Calculated properties

PtNb3Ta4 [No. 123] by r2SCAN → CIELAB lightness L* 82, a* coordinate in CIELAB color space 0.00, b* coordinate in CIELAB colour space 4, chroma (C*ab) 4
GaFeMn [No. 107] by r2SCAN → first-neighbor distance r(Fe–Ga) 2.55 Å, first-neighbor distance r(Mn–Fe) 2.58 Å
Sm2K3SbTe6 [No. 12] by r2SCAN+rVV10 → electron effective mass at 4° from the normal to the ab plane 0.89 m0, me* (4° from [100]) 1.5 m0, electron effective mass along the b axis 2.6 m0
Mg5SnO10B2 [No. 12] by r2SCAN → first-neighbor distance r(B–O) 1.37 Å, first-neighbor distance r(Mg–O) 1.96 Å, first-neighbor distance r(Sn–O) 2.00 Å
C9H14F6N3P [No. 2] by r2SCAN+rVV10 → average Bader volume of C 8.8 Å³, average Bader volume of H 5.7 Å³, average Bader volume of P 2.2 Å³, average Bader volume of N 14.1 Å³, average Bader volume of F 14.6 Å³
CaAsN [No. 11] by r2SCAN → interband part of Im ε(ω) at a photon energy of 0.5 eV 6.4, interband part of Im ε(ω) at a photon energy of 0.75 eV 4.5, interband part of Im ε(ω) at a photon energy of 1 eV 4.8, interband part of Im ε(ω) at a photon energy of 1.25 eV 7.2, interband part of Im ε(ω) at a photon energy of 1.5 eV 9.3, interband part of Im ε(ω) at a photon energy of 2 eV 11
Bi2Sn2Au3 [No. 12] by r2SCAN+rVV10 → reflectance at a wavelength of 450 nm 73 %, reflectance at a wavelength of 550 nm 76 %, reflectance at a wavelength of 633 nm 74 %, reflectance at a wavelength of 650 nm 74 %
Ga2CuIr2FeHf2 [No. 115] by r2SCAN → C11 266 GPa, C12 110 GPa, C13 165 GPa, C33 210 GPa, C44 74.4 GPa, C66 28.2 GPa
AuCuRb4As2 [No. 12] by r2SCAN+rVV10 → average Bader volume of Rb 28.7 Å³, average Bader volume of Cu 23.6 Å³, average Bader volume of Au 33.3 Å³, average Bader volume of As 37.5 Å³
TiRb2TeO6 [No. 146] by r2SCAN → mean net atomic charge of Rb from Bader analysis 0.87 e, mean net atomic charge of Ti from Bader analysis 2.34 e, mean net atomic charge of Te from Bader analysis 3.37 e, mean net atomic charge of O from Bader analysis -1.24 e
Cr2CN [No. 25] by r2SCAN → fractional change in magnetic moment per fractional change in volume 9.25, inverse volume compressibility 331 GPa
PdNb2Se4S2 [No. 12] by r2SCAN+rVV10 → density of electronic states at εF 0.18 per eV per atom